Within HISS, the (110) surface of Ca₄Mg [No. 87] (6.8 Å slab) is found to have a computed band gap of 0.0 eV. The (110) surface of Ag2CuAl4 [Imm2] (11.3 Å film) was studied in r²SCAN+D3(BJ), where its surface energy equals 1.0 J/m². A neutral missing As atom (next to 2 Al and 2 In) in InAl₃P₂As₂ [No. 38] (32-atom host supercell, chemical potentials taken from the elemental phases) was studied in hybrid DFT (HSE06) (remark: doubtful: it includes the strain energy of another functional's geometry), where its formation energy equals 3.0 eV. Si-site Bi in chalcopyrite MgSiP₂ (1 out of 10) was studied in SOGGA (remark: doubtful: the moment doesn't fit the electron count, so bands are partly filled on this k-mesh), where its net spin moment of the cell equals 0.628 μB and its largest spin moment on one atom equals 0.050 μB. FrAgS [Cmcm] was studied in HSE12, where its computed band gap equals 3.0 eV. N-site S (site 3 of 7) in YSc₅InN₇ [No. 8] (1 out of 28) was studied in hybrid DFT (HSE06), where its substitution energy equals 0.9 eV. Bi substituting for Te in a sheet of ScTeI (1 in 12) was studied in MS0, where its computed widest gap near the Fermi level equals 0.834 eV and its computed gap between filled and empty levels equals 0.000 eV. Within hybrid DFT (HSE06), W-site Sb in D019 WIr₃ [No. 194] (doped with 16.7% antimony) is found to have a density of states within about 0.4 eV of the Fermi level of 0.413 states/eV per atom.